Simulation summary

According to rev-vdW-DF2, a 5-atom Mg cluster on bare InP(110) (lowest form found, unreacted with the surface) (remark: the same calculation in r2SCAN+rVV10 missed its lab check; the intact adatom is only metastable; a larger cell may hold a lower, longer shape; the flat form isn't level) has a binding energy per atom against isolated adatoms (positive if bound) of -0.09 eV.
According to HSE06, C on Si's site near the interface of nitrided SiO2 on the polar faces of 4H-SiC (0.7 Å into the 4H-SiC from interface 1, the Si face, (0001), of 4H-SiC against nitrided SiO2, at a site bonded to 3 C + 1 N) (remark: one site in one model) has a net spin moment (charge state 0) of 0.00 μB, a length of the C atom's shortest bond, to N (charge state 0) of 1.535 Å and an intrinsic atomic orbital (IAO) charge of the C atom (charge state 0) of 0.19 e.
According to optB88-vdW//rev-vdW-DF2, HCOOH* → COOH* + H* on acac-precovered Ru(0001) (2.5 acac/nm²) (1.59 nm² cell, acac: acetylacetonate) (remark: the same calculation in rev-vdW-DF2 missed its lab check on clean surfaces' barriers; the saddle is mainly another motion than the bond's breaking) has an activation barrier from the adsorbed reactant of 0.26 eV and a reverse activation barrier from the separately adsorbed products of 1.16 eV.
According to r²SCAN+rVV10, the etch step (*Ge)(*Si)Si(OH)2 + H2O(g) + H2O(g) → (*Ge)Si(OH)3 + *SiH + H2O(g) (H2O breaking the Si-Si back bond, with a second H2O as the proton's relay; once the site has reacted with 1 H2O) on H/Si0.5Ge0.5(100)-(2×1) at a coverage of one H on each dimer atom (at the Si initially bonded to O at 1.64 and 1.65 Å, Si at 2.36 Å and Ge at 2.41 Å, breaking its 2.36 Å bond, 1.22 nm² cell) (remark: one random arrangement of the alloy) has a zero-point correction to the co-adsorption energy of both molecules before reaction of 0.21 eV.
According to r²SCAN+rVV10, the removal of one surface atom as Nb(g) on bare Nb(110) following sulfur adsorption, 6.5 × 10¹⁴ cm⁻² S added (surface area of 0.92 nm² per cell) (remark: not checked against measurements; an upper bound) has a removal energy (at the easiest site found, with any ligands taken from the surface) of 7.41 eV.
At the optB88-vdW//rev-vdW-DF2 level, the decomposition of surface-bound BH3 to surface-bound BH2 and hydrogen adatom on Rh(100) (remark: not checked against measurements) shows a reaction energy (each species adsorbed separately) of -0.40 eV.
According to r²SCAN+rVV10, a bilayer of SnSSe (S-Sn-Se from the bottom) on SnS2 sliding from AbC AcB to AbC BaC stacking (sites lettered from the bottom, anions in capitals, strained to a common lattice) (remark: not checked against measurements) has a lattice constant of 3.694 Å, a biaxial strain of the SnS2 layer of 1.07 %, a biaxial strain of the SnSSe (S-Sn-Se from the bottom) layer of -1.12 %, a magnitude of the electrostatic potential step across a lone SnSSe layer on this lattice of 0.303 V, a change in the electrostatic potential step (vacuum above minus below) of -23.8 mV and a switchable 2D polarization (half the magnitude of the change in the vertical dipole per area) of 0.105 pC/m.
At the r²SCAN level, P_Ru substitutional defect in amorphous Ru80P20 (averaged over sites) (remark: not checked against measurements; a learned potential made the glass) shows a substitution energy (against bulk P and bulk Ru) of -0.86 eV.
At the PBEsol level, the band of the C-O stretch of O bonded to C and two Mo (the higher in wavenumber of 2 such; one mode per cell) at the reacting site after the step W(CO)6 → W(CO)5* + CO* on bare Mo(110) (1.1 nm² cell) (remark: not checked against measurements; the product may have lower forms) shows an infrared intensity (per cell, field normal to the surface) of 11 km/mol.
According to r²SCAN, an O atom (bonded to 2 Ga and 1 Zn; 3.45 Å from the defect) at an O vacancy (charge +2; the missing O was bonded to 3 Ga; nearest metals Ga at 1.5 Å, Ga at 2.0 Å, Ga at 2.8 Å, Ga at 3.0 Å and Ga at 3.4 Å) in non-crystalline Ga-Zn oxide of metal composition Ga:Zn = 5:1 (remark: such values missed their lab check; a learned potential made the glass) has a quadrupole coupling C_Q of ¹⁷O of 5.10 MHz and a field-gradient asymmetry η of 0.47.
According to r²SCAN+rVV10 on rescaled r²SCAN geometries, a Cl_i center in N1 W1 (space group #221) (energetically most favorable site, Cl from gaseous Cl2 dislodges N and takes its place, 4 W and 8 N around Cl, host N moved off regular sites) (remark: not checked against measurements; the lowest interstitial has a host atom off its site, which may take a high barrier to reach; in the undisturbed crystal it would dissolve less, bind to vacancies much more strongly and perhaps move faster) has a solution energy (without zero-point energy) of 2.83 eV and a solution energy (with zero-point energy from r2SCAN) of 2.88 eV.
At the binary-encounter-Bethe (BEB) theory on G0W0 levels//ωB97X-D3(BJ) level, gaseous LaEtCl2 (name: dichloro(ethyl)lanthanum) (remark: not checked against measurements) shows an electron-impact ionization rate coefficient (Maxwellian electrons, kT = 2 eV) of 7e-16 m³/s, an electron-impact ionization rate coefficient (Maxwellian electrons, kT = 3 eV) of 5.3e-15 m³/s, an electron-impact ionization rate coefficient (Maxwellian electrons, kT = 5 eV) of 3.1e-14 m³/s and an electron-impact ionization rate coefficient (Maxwellian electrons, kT = 10 eV) of 1.5e-13 m³/s.
According to r²SCAN, one C atom captured by the Ru monovacancy in O2 Ru1 (space group #136) (3-fold O-coordinated C, relative to the defect-free host, chemical potentials of diamond and pure Ru) (remark: not checked against measurements; run without spin, though r2SCAN would give the crystal moments) has a solution energy (without zero-point energy) of 2.14 eV.
At the r²SCAN level, Cl trapped at a vacancy of Zr in ZrB2 (space group P6/mmm) (Cl next to 4 B and 2 Zr) (remark: not checked against measurements) shows a binding energy of interstitial Cl to the vacancy (positive if they attract, without zero-point energy) of 7.18 eV and a binding energy of interstitial Cl to the vacancy (positive if they attract, with zero-point energy) of 7.23 eV.
At the PBEsol on HSE06 geometries level, the C_Si-Vac_Si complex in 3C-SiC (space group #216) (3C polytype, charge -1, spin 3/2, about Cs symmetry, nucleus: C with 1 C at 1.67 Å and 3 Si at 1.91 to 1.93 Å, 2.55 Å from the atom with the most spin) shows an isotropic ¹³C hyperfine coupling a of 15.2 MHz, an axial ¹³C hyperfine coupling b (A∥ = a + 2b) of 1.63 MHz and a net spin on the atom (in its Voronoi cell) of 0.048 electrons.
At the r²SCAN+rVV10 level, a Na_Cd center in zinc-blende CdTe (space group #216) shows a Bader charge of the Na atom (defect charge -1) of 0.81 e.
At the HSE06-D3(BJ)//r²SCAN+rVV10 with a CCSD(T) cluster correction level, the etch step (*N)SiF3 + HF(g) + H2O(g) → *NH + H2O(g) + SiF4(g) (HF breaking the last Si-N back bond, with H2O as the proton's relay; once the site has reacted with 2 HF) on β-phase Si3N4 (0001) surface functionalized with OH at 6.0 groups/nm² and NH at 6.0 groups/nm² (simulation cell of 1.50 nm²) (remark: not checked against measurements; the reference surface relaxed to a lower form; the surface is metastable, as it has a lower form) shows a reaction energy (from the separated reactants to the separated products) of -0.75 eV, a reaction energy (from the separated reactants to the adsorbed products, before desorption) of -1.57 eV and a desorption energy of both gaseous products of 0.82 eV.
At the RPBE ΔSCF on r²SCAN+rVV10 geometries level, a C atom (in C10H14CuO4; bonded to H, 2 C and Cu) of the adsorbed product of the step Cu(acac)2 → Cu(acac)* + acac* on bare Cu(111) slab (at a coverage of 1.14/nm²) (remark: not checked against measurements; the product may have lower forms) shows a core-level C 1s binding-energy shift (relative to C bonded to 4 H in gaseous CH4, after adding the adsorbate-free surface's work function) of -2.13 eV.
According to PBEsol ΔSCF on HSE06 geometries, a Si atom (bonded to 3 O at 1.61 to 1.62 Å and 1 N at 1.73 Å; 2.1 Å from the defect's centre; 1.7 Å into the amorphous SiO2 from the interface) at an N dangling bond (backed by two Si) with added F (charge 0; 2.1 Å into the amorphous SiO2 from the interface) in a stack of nitrided SiO2/Si(001) (remark: atoms' shifts narrowly missed their lab check; one small model of the interface; the frozen core made Si's shifts 12% too large in test molecules; includes this model's interface dipole) has a core-level Si 2p binding-energy shift (relative to the mean line inside the Si without the defect) of 3.26 eV, an initial-state part of the Si 2p shift (relative to the mean line inside the Si without the defect) of 1.47 eV and a final-state (screening) part of the Si 2p shift (relative to the mean line inside the Si without the defect) of 1.79 eV.
At the r²SCAN level, an In atom (with a share of the trapped electrons; neighbours O at 2.14, 2.16, 2.22 and 2.56 Å; nearest metal Zn at 2.81 Å; 1.44 Å from the defect) at an O vacancy (charge 0; the missing O was bonded to 1 In and 3 Zn; nearest metals In at 1.4 Å, Zn at 1.9 Å, Zn at 2.0 Å, Zn at 2.2 Å and Zn at 3.2 Å) in a-In–Ga–Zn–O with cation ratio In:Ga:Zn = 2:1:3 (remark: such values missed their lab check, which had only other elements; a learned potential made the glass; the sign means little, as η is near 1) shows a quadrupole coupling C_Q of ¹¹⁵In of 233 MHz and a field-gradient asymmetry η of 0.87.
At the HSE06 level, Pt on Al's site in alpha-Al2O3 (space group R-3c) (charge 0, spin 1/2, about C1 symmetry, nucleus: Al with 6 O at 1.84 to 1.99 Å, 2.81 Å from the atom with the most spin) shows a quadrupole coupling eQVzz/h of ²⁷Al of 1.75 MHz, a field-gradient asymmetry η of 0.83, a net spin on the atom (in its Voronoi cell) of -0.002 electrons, a net s spin on the atom (in its PAW sphere) of -0.001 electrons, a net p spin on the atom (in its PAW sphere) of -0.001 electrons and a net d spin on the atom (in its PAW sphere) of -0.001 electrons.
According to r²SCAN, an O atom (bonded to 3 In; 3.02 Å from the defect) at interstitial H (charge -1; as H on metal; nearest metals In at 1.8 Å, Zn at 2.0 Å, Ga at 2.7 Å, In at 2.8 Å and Zn at 2.9 Å) in amorphous In-Ga-Zn oxide (In:Ga:Zn = 3:1:2) (remark: not checked against measurements; a learned potential made the glass; usually not the lowest form at this charge; includes a lasting rearrangement of the glass; without the cell's charged background, about 0.2 eV higher per unit of positive charge; with the core hole its sign may differ) has an initial-state O 1s binding-energy shift (relative to its element's mean in the defect-free film) of -0.15 eV and an initial-state O 1s binding-energy shift (relative to the same atom without the defect) of -0.15 eV.
According to r²SCAN, Ru on the Sc site at the coincidence interface between Al3Sc(111) and O-terminated α-quartz SiO2(0001) (one impurity atom per 0.87 nm², near-coincidence match of 3:4 surface cells, in-plane rotation 30°, misfit accommodated by straining SiO2 1.7% and 1.7%) (remark: not checked against measurements; an idealized interface, with no sites tried inside the SiO2; the partner has distorted; a lower structure may exist; the conductor would break within itself first; the fracture surfaces are metastable; the bare oxygen-rich face may have a lower form) has a free-surface segregation energy from a substitutional site in bulk Al3Sc (negative if bound) (solute on the Al3Sc fracture surface) of -1.49 eV.
According to HSE06, a Br_N center in B1 N1 (space group #216) (remark: a charge may not be stable) has a lowest stable charge of -2 e.
According to r²SCAN, an excess bromine atom in a-WSi2 (in one cell, at the most stable site, with nearby atoms W 2.48, W 2.52, Si 2.81, Si 2.81 Å away) (remark: a most stable site has a host atom moved to another place, and a lower one may have been missed; a learned potential made the glass) has a vibrational frequency of Br in the fixed host (lowest of three modes) of 115 cm⁻¹, a vibrational frequency of Br in the fixed host (middle of three modes) of 207 cm⁻¹ and a vibrational frequency of Br in the fixed host (highest of three modes) of 232 cm⁻¹.
According to DD-PBE0 on HSE06 geometries, a Pd_Hf center in monoclinic HfO2 (charge -3, spin 1/2, about C1 symmetry, nucleus: Hf with 7 O at 2.05 to 2.32 Å, 2.91 Å from the atom with the most spin) has a net spin on the atom (in its Voronoi cell) of -0.004 electrons.
At the r²SCAN+rVV10 level, Zn-doped antipolar orthorhombic Pbca Hf0.5Zr0.5O2 with 3.12% Zn on the cation sites and 1.56% charge-compensating O vacancies on the O sites (ε_xx = ε_yy = -2% referred to the polar phase's (111) plane, this phase's own lowest-energy orientation, one SQS realization, Zr16Hf15ZnO63) shows an effective coordination number of O of 3.4 and a mean bond length of O of 2.124 Å.
According to r²SCAN, a Ga atom (bonded to 4 O; 3.22 Å from the defect) at interstitial H (charge +1; as a hydroxyl; nearest metals Zn at 2.3 Å, Zn at 2.4 Å, Zn at 2.5 Å, Ga at 2.8 Å and Zn at 2.8 Å) in a-In–Ga–Zn–O with cation ratio In:Ga:Zn = 1:3:6 (remark: not checked against measurements; a learned potential made the glass; without the cell's charged background, about 0.2 eV higher per unit of positive charge; with the core hole its sign may differ) has an initial-state Ga 1s binding-energy shift (relative to its element's mean in the defect-free film) of 0.14 eV and an initial-state Ga 1s binding-energy shift (relative to the same atom without the defect) of 0.13 eV.
According to B2GP-PLYP-D3(BJ)//ωB97X-D3(BJ), the gas-phase electron-impact dissociative ionization e + Cr(CO)5(OH2) → Cr(CO)4(OH2)⁺ + CO + 2e (remark: not checked against measurements; the double hybrid and the other functionals disagree; a ground state's spin is unsure; spin-contaminated) has a thermochemical threshold energy at 0 K of 9.91 eV.
According to BEEF-vdW on rescaled rev-vdW-DF2 geometries, one Rh atom replacing one Al atom 5.4 Å under the Al-terminated (110) face of Al3Ti (remark: the same calculation in rev-vdW-DF2 missed its lab check on pure metals) has a substitution energy (Rh taken from solid Rh, Al returned to solid Al) of -0.27 eV.
According to r²SCAN+rVV10//rev-vdW-DF2, the reaction 5 Ti(N(CH3)2)2Cl2(g) + 19 SiH2Cl2(g) → Ti5Si3(s) + 16 SiHCl3(g) + 10 CH3NCH2(g) + 16 H2(g) (remark: this method missed its lab check, putting depositions too far uphill) has an electronic reaction energy of 17.17 eV, a reaction free energy with each gas at 1 bar (200 °C) of 5.13 eV, a reaction free energy with each gas at 1 bar (300 °C) of 3.09 eV and a reaction free energy with each gas at 1 bar (400 °C) of 1.00 eV.
According to HSE06, a Si dangling bond (backed by three Si, a centre of the Pb family) with N in place of the Si near the interface of SiO2 on fully strained Si0.75Ge0.25(110) (a_∥ = a_Si) (distance from interface 1 into the Si0.75Ge0.25: 1.0 Å) (remark: one site in one model) has a net spin moment (charge state -2) of 0.00 μB, a length of the N atom's shortest bond, to Si (charge state -2) of 1.644 Å and an intrinsic atomic orbital (IAO) charge of the N atom (charge state -2) of -1.12 e.